Calculated properties

compound & space group & system & functional & result \\
\hline
BaLaAgS3 & P21/m, #11 & - & HSE06 & a-axis length 7.375 Å; b lattice parameter 4.301 Å; c-axis length 9.676 Å; crystallographic density D_x 5.232 g/cc; ⟨d_NN⟩ 2.773 Å; lattice parameter β (conventional cell) 96.65 deg \\
CaNbIr2Al & I-4m2, #119 & - & r2SCAN & a-axis length 4.167 Å; c-axis length 11.11 Å \\
TiWCo3Al3 & P-4m2, #115 & - & r2SCAN & a-axis length 3.760 Å; c-axis length 7.687 Å \\
Si4C3Ge & Pm, #6 & - & r2SCAN & a-axis length 6.635 Å; b lattice parameter 3.225 Å; c-axis length 9.818 Å \\
LaAu2ZnAl & - & (100) surface slab, slab thickness of about 8 Å & PBEsol & a-axis length 4.276 Å; b lattice parameter 11.20 Å; ⟨d_NN⟩ 2.655 Å; thickness excluding van der Waals radii 6.327 Å \\
K2NiPbN6O12 & Fm-3, #202 & P-on-N substitution, substituted fraction x = 1/12 & HSE06 & a-axis length 10.76 Å; average of the 2 shortest interatomic distances from the doping site 1.490 Å; volumetric strain based on volume per atom 2.298 % \\
Mg3IrGa3Ge2 & P31m, #157 & - & r2SCAN & a-axis length 6.798 Å; c-axis length 3.926 Å \\
SnZnSeTe & - & nanosheet & r2SCAN & a-axis length 4.095 Å; thickness excluding van der Waals radii 5.032 Å \\
Zr2Pd9Al & P4/mmm, #123 & Ta-on-Zr substitution, substituted fraction x = 1/4 & r2SCAN & a-axis length 3.955 Å; c-axis length 11.78 Å; average of the 12 shortest interatomic distances from the doping site 2.777 Å; volumetric strain based on volume per atom -0.952 % \\
WAlO4 & C2/m, #12 & Mg-on-W substitution, doped with 25% magnesium & r2SCAN & a-axis length 9.070 Å; b lattice parameter 5.846 Å; c-axis length 4.535 Å; average of the 6 shortest interatomic distances from the doping site 2.073 Å; volumetric strain based on volume per atom 1.227 % \\
Sc2Pd2Sn & P4/mbm, #127 & Sb-on-Sn substitution, substituted fraction x = 1/6 & r2SCAN & a-axis length 7.473 Å; c-axis length 3.400 Å; average of the 14 shortest interatomic distances from the doping site 3.197 Å; volumetric strain based on volume per atom 0.047 % \\
Zr4RhCo & I422, #97 & Hf-on-Zr substitution, substituted fraction x = 1/16 & r2SCAN & a-axis length 6.404 Å; c-axis length 5.598 Å; average of the 15 shortest interatomic distances from the doping site 3.195 Å; volumetric strain based on volume per atom -0.188 % \\
Ti3Ru & P4/mmm, #123 & Hf-on-Ti substitution (14-fold site), substituted fraction x = 1/24 & r2SCAN & a-axis length 3.065 Å; c-axis length 6.777 Å; average of the 14 shortest interatomic distances from the doping site 3.024 Å; volumetric strain based on volume per atom 0.922 % \\
Y3Ag2Al & P4/mmm & - & r2SCAN & a-axis length 3.607 Å; c-axis length 10.95 Å; crystallographic density D_x 5.938 g/cc; ⟨d_NN⟩ 3.124 Å; average distance between Al and its 8 nearest neighbours 3.135 Å \\
In2GeTe & I-42d & As substituting for Ge, 1 in 8 & r2SCAN & a-axis length 6.425 Å; c-axis length 12.80 Å; average of the 4 shortest interatomic distances from the doping site 2.678 Å; volumetric strain based on volume per atom 0.818 % \\
In4GeS3 & I4/mmm, #139 & - & r2SCAN & a-axis length 5.620 Å; c-axis length 11.21 Å; crystallographic density D_x 5.892 g/cc; ⟨d_NN⟩ 2.792 Å; minimum interatomic distance 2.774 Å \\